First-principles data

| Crystal | System | Theory | Remark | Activation energy from the adsorbed state [eV] | Relative energy of the TS (separated reactants = 0) [eV] | Reverse activation barrier Ea,r with respect to the adsorbed products [eV] | Effective barrier with desorption included (largest climb from any state to a later one along the reaction path) [eV] |
|---|---|---|---|---|---|---|---|
| α-cristobalite SiO2(101) surface with 4.9 single silanol groups/nm² | reaction Sn-O-H* + TiCl4 → Sn-O-TiCl3* + HCl (next cycle's ligand exchange; following O-H* + SnCl4 → O-SnCl3* + HCl and then O-SnCl3* + H2O → O-SnCl2(OH)* + HCl and then O-SnCl2(OH)* + H2O → O-SnCl(OH)2* + HCl and then O-SnCl(OH)2* + H2O → O-Sn(OH)3* + HCl; the grafted Sn is bonded to one O and one OH of the surface), lateral cell size 1.63 nm² | r2SCAN+rVV10 | this method missed its lab check on barriers; a lower path may exist; the starting surface has a lower form | 0.68 | -0.53 | 0.16 | 0.97 |